Bi2Se2ClI (space group No. 156), substitutional germanium on the bismuth site (Ge(Bi)) (6-fold site), substituted fraction x = 1/8
functional: HSE06+D3(BJ)
remark: doubtful
computed widest DOS gap near the Fermi level EF: 0.741 eV